{"compound": "Rh2O3 (rhodium(III) oxide)", "space_group": "Pbcn", "system": "F_O, 4c position, (x, y, z) = (0, 0.55, 0.25)", "method": "HSE06 hybrid DFT", "(+1/0) donor level above the valence band [eV]": 1.98, "(+1/0) donor level below the conduction band [eV]": 0.56}
{"compound": "Al1 Au1 Se2", "space_group": "Ibam", "system": "Br_Se", "method": "HSE06 hybrid DFT", "(+1/-1) transition level above the valence band [eV]": 0.95, "(+1/-1) transition level below the conduction band [eV]": 1.09}
{"compound": "(11-20)-oriented Co1 Ga1 Hf1 surface", "space_group": "P-62m", "system": "outermost layer a half layer of Ga, subsurface 2 Hf", "method": "r2SCAN meta-GGA", "workfunction [eV]": 3.39}
{"compound": "Hf(SeO3)2 (hafnium selenite)", "space_group": "R3", "method": "r2SCAN+rVV10", "exfoliation energy [meV/Å²]": 15.5, "energy per atom required to isolate a layer from the bulk [meV per atom]": 38, "monolayer IP [eV]": 6.23}
{"compound": "MoO2Cl2 (molybdenum dichloride dioxide)", "space_group": "Pmm2", "method": "HSE06 hybrid DFT", "calculated E_g (monolayer) [eV]": 2.44}
{"compound": "In2 Mo1 O10 Te2", "space_group": "P21/c", "method": "r2SCAN+rVV10", "first-neighbor distance r(Mo–O) [Å]": 1.73, "first-neighbor distance r(Te–O) [Å]": 1.91, "first-neighbor distance r(In–O) [Å]": 2.11}
{"compound": "Ga1 La3 O6", "space_group": "Cmc21", "method": "r2SCAN with HSE06 band edges", "p-type doping limit above the VBM [eV]": 1.11, "E_C − E_F at the n-type dopability limit [eV]": 0.97}
{"compound": "Zn2SeS", "space_group": "P3m1", "system": "interstitial H, in the growth that favours it most", "method": "r2SCAN with HSE06 band edges", "formation energy ΔE_f with the Fermi level at the center of the bandgap [eV]": 2.06}